[r2SCAN+rVV10] single Ag adatom on Ag(111) at +1.5% biaxial strain: shortest distance to an Ag atom at the transition state of the lowest-barrier hop = 2.65 Å, adatom height at the transition state of the easiest hop, relative to the clean surface's outermost atom = 2.06 Å, Bader charge in the transition state (TS) of the easiest hop = 0.00 e, size of the adatom's Hirshfeld spin moment at the activated state of the easiest hop = 0.00 μ_B
[r2SCAN+rVV10] a single Co adatom on two layers of pseudomorphic Ag on Mo(110) (remark: a lower site may have been missed; probably depends on the cell's size; the added element's arrangement is assumed): shortest distance to an Ag atom at the transition state of the lowest-barrier hop = 2.52 Å, adatom height at the transition state of the easiest hop, relative to the clean surface's outermost atom = 2.00 Å, Bader charge in the transition state (TS) of the easiest hop = 0.20 e, size of the adatom's Hirshfeld spin moment at the activated state of the easiest hop = 2.17 μ_B